At the DFT-r2SCAN level, a sheet of WMoO6 (remark: doubtful) shows an ionization energy of 9.14 eV.
At the DFT-PBEsol level, a nanosheet of ordered Hf0.75Ti0.25S2 (in-plane ε_xx = ε_yy = -3%) shows an ionization energy of 5.83 eV.
According to DFT-PBEsol, a nanosheet of Mo1 S3 Te1 W1 (in-plane ε_xx = ε_yy = +1.6%) (remark: doubtful) has an ionization energy of 5.84 eV.
According to DFT (LDA), a nanosheet of Bi1 Sb3 Se1 Te5 (+4% in-plane uniaxial strain perpendicular to the shortest lattice vector, other dimensions fixed) (remark: doubtful) has an ionization energy of 5.37 eV.
At the HSE12s level, a sheet of SnMoS4 (+3.2% biaxial strain in its plane) shows an ionization energy of 6.47 eV.
At the DFT-r2SCAN level, a nanosheet of S1 Sb2 Sc2 Te5 (remark: doubtful) shows an ionization energy of 5.19 eV.
According to DFT (LDA), a nanosheet of ordered PtS0.5Se1.5 (in the unit cell of Ge2SSe3) (remark: doubtful) has an ionization energy of 5.95 eV.
At the DFT-HSE06 level, a nanosheet of Br2 Co1 Cr1 S2 (uniaxial Δa/a_0 = -1%, with a the shortest lattice vector) shows an ionization energy of 6.64 eV.
At the DFT-HSE06 level, a sheet of WS2 shows an ionization energy of 6.26 eV.
At the DFT-HSE06 level, a nanosheet of zinc(II) iodide (ZnI2) shows an ionization energy of 6.77 eV.
According to DFT-HSE06, a nanosheet of Bi2 Ge2 Te5 has an ionization energy of 5.36 eV.
According to HSE03, a nanosheet of copper dichloride (CuCl2) (uniaxial ΔL/L_0 = +2.4% along the in-plane direction orthogonal to a shortest lattice vector) (remark: doubtful: this k-mesh is coarse for a metal) has an ionization energy of 7.77 eV.
According to DFT-r2SCAN, a nanosheet of titanous chloride (TiCl3) (uniaxial Δa/a_0 = +4%, with a the shortest lattice vector) has an ionization energy of 5.73 eV.
At the DFT-r2SCAN level, a nanosheet of ordered CuBr0.5I0.5 (remark: doubtful) shows an ionization energy of 5.23 eV.
According to vdW-DF-cx, a nanosheet of Mg1 S1 Se1 Sn1 (remark: doubtful) has an ionization energy of 5.84 eV.
At the DFT-PBEsol level, a nanosheet of thorium nitride iodide (ThNI) shows an ionization energy of 5.88 eV.
According to revTPSS, a sheet of Ge2Bi2Se5 has an ionization energy of 5.57 eV.
According to HSE06@PBE, a nanosheet of ordered AlSe0.5S0.5 (remark: doubtful) has an ionization energy of 6.41 eV.
According to DFT (LDA), a nanosheet of ordered PbS0.5Se0.5 (in-plane ε_xx = ε_yy = +1.6%) (remark: doubtful) has an ionization energy of 4.65 eV.
According to DFT-PBEsol, a nanosheet of Mo1 Se1 Te1 (remark: doubtful) has an ionization energy of 4.84 eV.
According to DFT-HSE06, a nanosheet of B2 N1 P1 has an ionization energy of 6.15 eV.
At the DFT-HSE06 level, a nanosheet of As5 P1 (in-plane ε_xx = ε_yy = +3%) (remark: doubtful) shows an ionization energy of 4.70 eV.
At the DFT-HSE06 level, a nanosheet of S1 Se3 Sn1 Zr1 (uniaxial ΔL/L_0 = +2% along the in-plane direction orthogonal to a shortest lattice vector) (remark: doubtful) shows an ionization energy of 6.49 eV.
At the DFT-HSE06 level, a sheet of Ge2SeTe (+1.5% biaxial strain in its plane) shows an ionization energy of 4.82 eV.